formula; case; method; remark; quadrupole coupling constant C_Q of ¹¹⁵In [MHz]; asymmetry parameter η of the electric field gradient tensor
a-InGaZnO4 (low density, 4.75 g/cc); "In atom (with a share of the trapped electrons; neighbours O at 2.07, 2.30 and 2.31 Å; nearest metal In at 2.80 Å; 1.41 Å from the defect) at an O vacancy holding one H (charge -1; as H on metal; the missing O was bonded to 2 In and 1 Zn; nearest metals In at 1.4 Å, In at 2.4 Å, Zn at 2.6 Å, Ga at 3.1 Å and In at 3.7 Å)"; LAK on r²SCAN geometries; "such values missed their lab check, which had only other elements; a learned potential made the glass; metals trap two of the electrons, and in HSE06 such forms are almost never as stable as charge +1"; -408; 0.17